DFT results

HfZr3Sb2 (P1, #1)
functional: optB88-vdW
remark: doubtful: it includes the strain energy of another functional's geometry
energy relative to the composition-weighted average of Zr2Sb and Hf2Sb in their I4/mmm forms: 0.455 meV atom⁻¹